Simulation summary

Within GGA-PBEsol, a (001) film of Ru2Al3 (about 14 Å thick, with Ge for the outermost Al) is found to have an electronic DOS in a window of about ±0.2 eV centered on the Fermi energy of 0.260 states/eV per atom.
A neutral In vacancy in InGa2As3 in Cm (under +0.8% of biaxial strain in the (10-10) plane ({211} on the underlying cubic axes), 24-atom cell, from the pure elements) was studied in GGA-PBEsol, where its formation energy E_f equals 2.68 eV.
Magnesium replacing lithium (MgLi) in LiC in No. 71 (-1% biaxial strain in the (001) plane, 1/32 doping) was studied in SevenNet-0 (machine-learned potential), where its substitutional energy equals -0.50 eV.
The (010) surface of ZrNiSi₂ in No. 31 (5.7 Å thin film) was studied in GGA-PBE, where its calculated band gap E_g equals 0.00 eV.